DFT results

* CaAg2SiSe4 in I222, (100) surface, 14.1 Å film: DFT (PBEsol) E_vac − E_CBM 4.40 eV
* MgCu2SiSTe3 in No. 8, antimony replacing tellurium (site 1 of 2), on 1 of 12 sublattice sites: DFT (r2SCAN) cell parameter a 8.427 angstrom, b-axis length 8.430 angstrom, unit-cell parameter c 6.980 angstrom, average distance from the impurity site to the 4 nearest atoms 2.604 angstrom, atomic volume change ΔΩ/Ω0 -0.086 %
* V2Mo2Ge3Si5 in Amm2, Ti substituting for V (next to 3 Ge and 7 Si), 1 in 6: r2SCAN+rVV10 N(E) within ~0.4 eV of EF 0.332 states/eV per atom
* Sc6CuTe2 in No. 189: DFT (r2SCAN) cell parameter a 7.769 angstrom, unit-cell parameter c 3.776 angstrom, density 4.951 g/cm3, average nearest-neighbor distance ⟨dNN⟩ 2.868 angstrom, average distance d_avg from Te to the 9 nearest atoms 3.031 angstrom
* HgGa4Sb4Te in No. 160, (11-20)-oriented surface, 6.5-Å-thick slab: hybrid DFT (HSE06) E_vac − E_CBM 4.32 eV
* Al4Zr3O12 in No. 148: rigid-ion Morse (force field) G_VRH 121.6 GPa, modulus of elasticity (Hill average) 315.1 GPa, elastic stiffness constant C11 430.5 GPa, elastic stiffness constant C12 193.7 GPa, elastic stiffness constant C13 176.5 GPa, elastic stiffness constant C33 369.6 GPa
* HoPO4 in I41/amd, (110) surface, 9.8 Å film: DFT (PBEsol) E_vac − E_VBM 6.63 eV
* CoAl in P3m1, (11-20) surface, 8.0 Å film: hybrid DFT (HSE06) magnetic moment per atom 0.87 μ_B/atom
* LiAgMoO4 in No. 82: PET-MAD-S 1.6 (machine-learned potential) elastic stiffness constant C44 11.34 GPa, isotropic Poisson ratio (VRH) 0.387, polycrystalline longitudinal sound velocity 3.712 km/s, polycrystalline transverse sound velocity 1.593 km/s, Debye temperature (elastic) 213.2 K
* ZnO2 in Pa-3, Pb substituting for Zn, 1 in 16: hybrid DFT (HSE06) substitution energy E_sub 2.40 eV
* HfTiRh6 in P4/mmm, neutral Hf vacancy, 32-atom cell, from the pure elements: r2SCAN+rVV10+SOC ΔEf 5.62 eV
* Cu2HgSiSe2Te2 in Fmm2, Sb substituting for Hg, 1 in 4: DFT (PBEsol) N(E) within ~0.4 eV of EF 0.131 states/eV per atom